crystal; space group; system; experiment; method; remark; result
CaSn2S5; Pmmn; two-dimensional crystal, 3 layers; -; HSE06+D3(BJ); -; "calculated smallest direct gap 2.278 eV; hole mass (harmonic mean over directions) 0.688 m_e"
CsO3; P21/c; (001) surface plane, 7.7 Å film; -; HSE06; -; calculated smallest direct gap 1.279 eV
Mg2SeTe; R-3m; (11-20) surface, 6.0 Å film; -; SCAN; -; calculated smallest direct gap 0.338 eV
Fr2ThI6; P-3m1; -; -; HSE06; -; calculated smallest direct gap 4.109 eV
MgZn3SeTe3; Cm; (010) surface, 6.4 Å film; -; HSE06; -; calculated smallest direct gap 3.014 eV
TiGeO4; C2/m; (100) surface plane, 4.7 Å film; -; r2SCAN; -; calculated smallest direct gap 2.572 eV
SrTiSb2; R-3m; (11-20) surface plane, 8.2 Å film; -; HSEsol; -; calculated smallest direct gap 0.487 eV
BaAs3; P21/c; (010) surface, 7.8 Å film; -; r2SCAN; doubtful: the gap is so narrow that the bands may be crossed or inverted; calculated smallest direct gap 0.084 eV
Sc2Se3; P21/m; (010) surface plane, 7.6 Å film; bulk Sc2Se3 (Fddd): band gap = 2.13 eV; r²SCAN+D3(BJ)-ATM; -; calculated smallest direct gap 1.790 eV
LiSrP; P-6m2; -; -; HISS; -; calculated smallest direct gap 2.080 eV
Ca2BiF; P21/c; (001) surface plane, 13.8 Å film; -; HSE06; -; calculated smallest direct gap 1.530 eV
B2PAs; I-42d; (110) surface plane, 11.5 Å film; -; TASK; -; calculated smallest direct gap 1.498 eV